With GGA-PBEsol, we obtain for ordered Ba2IrAl0.75Ga0.25 [R3m, #160] a cell volume per atom of 35.3 Å³ per atom.

With GGA-PBEsol, we obtain for Ca at the Er position (Ca_{Er}) in ErPd2Si2 [I4/mmm, #139] (substituted fraction x = 1/5) a DOS within ~0.4 eV of EF of 1.148 states/eV per atom, a spin polarization ratio near the Fermi energy of -54.51 %, a net μ_spin per cell of 10.16 μB and a max. atomic spin moment ms of 2.571 μB.

With HSE, we obtain for Al3BaH3Ra2Si3 [R3, #146] an onset of the high-absorption region (α ≥ 10/μm) of 1.795 eV, a reflectance at 589 nm of 37.47 %, a refractive index at 589 nm of 4.072, an absorption index k at 589 nm of 0.568, a refractive index at 193 nm of 1.146 and an absorption index k at 193 nm of 2.098.

With PET-OMat-S+D3(BJ) (machine-learned potential), we obtain for Hf at the Ti position (Hf_{Ti}) in H4Ti2Zr [Fd-3m, #227] (substituted fraction x = 1/16) a substitution energy E_sub of 0.35 eV.

With HISS, we obtain for a neutral Zr-on-Ti antisite (Zr_{Ti}) (site 3 of 3) in ordered Zr0.5Ti0.5N [P4mm, #99] (calculated in a cell of 48 atoms) a DOS within ~0.4 eV of EF of 0.306 states/eV per atom.

Calculations on the (001) surface of TaNb5Mo6 [Immm] (6.8 Å film) with vdW-DF3-opt1 yield a work function Φ of 4.78 eV.

Calculations on the (001) surface of Au5Sn4 [I4/m] (6.1 Å film) with GGA-PBEsol (remark: doubtful: the k-mesh, or the interpolation on it, may be too coarse) yield a DOS within ~0.2 eV of EF of 0.335 states/eV per atom.

With vdW-DF2, we obtain for a neutral Cr vacancy in Zn2Cr3GaSe8 [R-3m] (28-atom cell) (remark: not the ground state; doubtful: the moment doesn't fit the electron count, so bands are partly filled on this k-mesh) a net μ_spin per cell of 12.89 μB and a max. atomic spin moment ms of 2.850 μB.